Compound, Space group, Functional, Volume per atom [Å^3/atom]
B1 Ga3 P4, R3m, r2SCAN+D4, 17.9
Ti3VCN, Imm2, DFT-PBEsol, 12.2